First-principles data

r²SCAN+rVV10 predicts that the reaction Si3H8(g) + H* → SiH3* + Si2H6(g) (exchange with a surface group; the molecule's Si atom gives one of its own H atoms to the leaving group, and takes the surface's) at a surface Si atom on H-covered Si(001)-2×1, strained by +3.0% in its plane (surface cell area 2.51 nm²) has a length of the new Si-Si bond in the product of 2.34 Å and a length of the new Si-H bond in the product of 1.49 Å.